Simulation summary

We ran PBEsol on rescaled r2SCAN geometries on a free-standing (100) nanofilm (thickness 0.64 nm) of cubic titanium(III) nitride (Fm-3m) (3-atomic-layer slab, ordered H adsorption on the top side at a coverage of 5.6 × 10¹⁴ atoms/cm²) (remark: this method missed its lab check on elements' work functions) and found that its average work function of the top and bottom surfaces is 4.18 eV. We ran HSE06-D3(BJ)//r2SCAN+rVV10 on the reaction BCl3 → BCl2* + Cl* (dissociative adsorption) on SiO$_{2}$(0001) (α-quartz, bare, siloxane termination) (cell area 1.44 nm²) (remark: not checked against measurements; may be largely strain) and found that its E$_{rxn}$ of the product vs. separated reactants is 2.62 eV. We ran HSE06 on r2SCAN geometries on an O atom (bonded to 2 In and 2 Zn; 2.51 Å from the defect) at an O vacancy (charge +2; the missing O was bonded to 1 In and 3 Zn; nearest metals Zn at 2.0 Å, Zn at 2.0 Å, Zn at 2.3 Å, In at 2.4 Å and In at 3.3 Å) in amorphous phase of In-Ga-Zn-O with 1:1:2 cation stoichiometry (remark: such values missed their lab check; a learned potential made the glass; includes a lasting rearrangement of the glass) and found that its electric quadrupole coupling constant C_Q of the O-17 nucleus is 1.98 MHz. We ran DD-PBE0 on HSE06 geometries on phosphorus at the aluminum position in α-aluminum(III) oxide (R-3c) (charge -1, spin 1/2, about C3 symmetry, nucleus: Al with 6 O at 1.84 to 1.98 Å, 3.19 Å from the atom with the most spin, mean of 3 alike) (remark: the isotropic part lacks core polarization) and found that its isotropic ²⁷Al HFCC is 1.17 MHz and its axial hyperfine coupling constant b of ²⁷Al with A∥ = a + 2b is 0.66 MHz. We ran PBEsol on HSE06 geometries on F on O's site next to interstitial H in HfZrO4 (Pc) (polar orthorhombic phase, Hf and Zr in alternate (001) planes, charge -1, spin 1/2, on the O site with 1 Hf and 2 Zr at a mean 2.11 Å, about C1 symmetry, nucleus: O with 2 Zr at 2.06 to 2.17 Å and 1 Hf at 2.11 Å, 3.71 Å from the atom with the most spin) (remark: this charge is never the stable one) and found that its ¹⁷O A$_{iso}$ is -1.30 MHz, its anisotropic part b of the ¹⁷O hyperfine interaction (A∥ = a$_{iso}$ + 2b) is -2.97 MHz, its C$_{Q}$(¹⁷O) is 1.24 MHz and its integrated spin magnetization in the atom's Voronoi volume is 0.039 electrons. We ran DD-PBE0 on HSE06 geometries on Pt on Si's site in β-Si3N4 (P63/m) (charge -3, spin 1/2, about C1 symmetry) and found that its integrated spin density summed over all N sites is 0.33 electrons, its integrated spin density summed over all Pt sites is 0.60 electrons and its integrated spin density summed over all Si sites is 0.07 electrons. When an O atom (bonded to 1 In and 2 Ga; 2.50 Å from the defect) at interstitial H (charge -1; as H on metal; nearest metals Ga at 1.5 Å, Ga at 2.7 Å, In at 2.8 Å, Ga at 3.0 Å and Ga at 3.0 Å) in amorphous phase of In-Ga-Zn-O with 1:2:1 cation stoichiometry is calculated with r²SCAN (remark: such values missed their lab check; a learned potential made the glass; usually not the lowest form at this charge; includes a lasting rearrangement of the glass), the electric quadrupole coupling constant C_Q of the O-17 nucleus is 5.51 MHz and the EFG tensor asymmetry is 0.33. When the boron–oxygen complex (B$_\text{Si}$–O$_\text{N}$) in orthorhombic disilicon dinitride oxide (Cmc2$_{1}$) (charge 0, atom: O with 2 Si at 1.64 to 1.65 Å, part of the defect) is calculated with HSE06 ΔSCF on r2SCAN geometries (remark: such values missed their lab check), the O 1s binding energy shift with respect to the pristine bulk is 0.39 eV. When the reaction Ga* + 3 F* + 2 Hacac(g) → GaF(acac)2(g) + 2 HF(g) at the added Ga atom (originally bonded to 6 F) on GaF$_{3}$(01-12) plus one GaF$_{3}$ unit (2.01 nm² supercell) is calculated with HSE06-D3(BJ)//r2SCAN+rVV10 (remark: r2SCAN+rVV10 missed its lab check on which materials etch), the energy of the overall reaction per atom removed is 1.43 eV. We ran r²SCAN on an O atom (of a hydroxyl; neighbours Ga at 1.78 Å (which has 4 O); H at 0.978 Å; 0.98 Å from the defect) at interstitial H (charge -1; as a hydroxyl; nearest metals Ga at 2.4 Å, Ga at 2.7 Å, Ga at 2.8 Å, Ga at 2.9 Å and Ga at 3.1 Å) in amorphous Ga2O3 (remark: such values missed their lab check; a learned potential made the glass; metals trap two of the electrons, and in HSE06 such forms are almost never as stable as charge +1) and found that its electric quadrupole coupling constant C_Q of the O-17 nucleus is 6.97 MHz and its EFG tensor asymmetry is 0.76. When Au dissolved in cubic hafnium(III) nitride (Fm-3m) (chemical-potential range limited by precipitation of the pure elements or by vacancies forming spontaneously, without other compounds as competing phases) is calculated with RPBE on r2SCAN geometries (remark: not checked against measurements), the equilibrium activation energy for diffusion by the interstitial mechanism, relative to its most stable site (Hf-rich limit) is 8.02 eV and the equilibrium activation energy for diffusion by the interstitial mechanism, relative to its most stable site (N-rich limit) is 8.13 eV. When CCHCCO(ads) → CCHC(ads) + CO(ads) on Ru(10-11) is calculated with optB88-vdW//rev-vdW-DF2 (remark: the same calculation in rev-vdW-DF2 missed its lab check), the reaction barrier measured from the adsorbed reactant is 0.39 eV. When the aluminum–hydrogen complex (Al$_\text{Mg}$–H$_\text{i}$) in magnesium monoxide (most stable configuration of each charge state) is calculated with HSE (remark: not checked against measurements), the algebraically smallest eigenvalue of P$_{ij}$, the elastic dipole tensor, in the 0 charge state (positive if the crystal expands) is 4.0 eV, the intermediate principal elastic dipole component, charge 0 (sign convention: positive = expansive) is 5.6 eV and the elastic dipole tensor, max. principal value (q = 0, > 0 for expansion) is 11.6 eV. We ran RPBE//rev-vdW-DF2 on the decomposition of adsorbed Zn(C$_{2}$H$_{5}$)(hfac) to adsorbed Zn(C$_{2}$H$_{5}$) and adsorbed hfac on Rh(111) (hfac: hexafluoroacetylacetonate) (remark: this method puts whole depositions too far uphill) and found that its ΔE$_{rxn}$ (species adsorbed separately) is -0.22 eV. When gaseous CH4 (partial pressure 10 Pa in 100 Pa of N$_{2}$) is calculated with unimolecular rate theory on ωB97M(2)//PBE0-D3(BJ) (remark: the same calculation in ωB97M-V missed its lab check on main-group rates), the upper bound on the total one-step unimolecular decomposition rate constant, as log10(k/s⁻¹), at 100 °C is -48.2, the upper bound on the total one-step unimolecular decomposition rate constant, as log10(k/s⁻¹), at 200 °C is -35.3, the upper bound on the total one-step unimolecular decomposition rate constant, as log10(k/s⁻¹), at 300 °C is -27.0 and the upper bound on the total one-step unimolecular decomposition rate constant, as log10(k/s⁻¹), at 400 °C is -21.1. We ran DD-PBE0 on an O vacancy in amorphous InGaZnO4 (168-atom sample no. 2, Fermi level at the conduction band minimum, against ½O2) (remark: a learned potential made the glass; not checked against measurements) and found that its formation energy of the most favorable site in the +2 charge state is 3.12 eV and its formation energy of the most favorable site in the 0 charge state is 2.80 eV.